| crystal | symmetry | case | experimental value | theory | remark | result |
|---|---|---|---|---|---|---|
| TiNb10 | C2/m, no. 12 | - | - | hybrid DFT (HSE06) | doubtful: it includes the strain energy of another functional's geometry | E_form 0.0 eV atom⁻¹ |
| Zn2In2O5 | R3m | (11-20) surface, 3.4 Å film | Zn2In2O5 (phase not stated): band gap = 2.9 eV (3.6e+20 carriers per cm³) | N12 | - | calculated bandgap energy 1.3 eV |
| Y2Ni2Cu3 | C2/m, no. 12 | neutral Vac_Cu (6-fold site), 28-atom simulation cell | - | DFT (r2SCAN) | - | N(E) within ~0.4 eV of E_F 0.584 states/eV per atom |
| Pb2TaRuO6 | R-3, no. 148 | - | - | DFT (r2SCAN) | - | N(E) within ~0.2 eV of E_F 0.334 states/eV per atom; DOS spin polarization near E_F -99.91 %; largest local magnetic moment (spin contribution) 0.680 Bohr magnetons |